At the HSE06 on r2SCAN geometries level, an H atom (neighbours Ga at 1.62 Å (which has 3 O), In at 2.10 Å (4 O); nearest O at 2.60 and 2.69 Å) at an O vacancy holding one H (charge 0; as H on metal; the missing O was bonded to 2 In and 1 Ga; nearest metals In at 1.9 Å, Ga at 2.0 Å, In at 2.2 Å, Zn at 3.9 Å and Zn at 3.9 Å) in InGaZnO4 in a low-density amorphous state at 5.53 g/cm³ (remark: not checked against measurements; a learned potential made the glass; this form is never the stable one in HSE06) shows a ¹H isotropic hyperfine coupling constant of 82.3 MHz, a ¹H hyperfine coupling tensor principal component (smallest in magnitude) of 76.6 MHz, an intermediate-magnitude principal value of the ¹H hyperfine tensor of 79.8 MHz and an A_max(¹H) (hyperfine principal value of largest magnitude) of 90.5 MHz.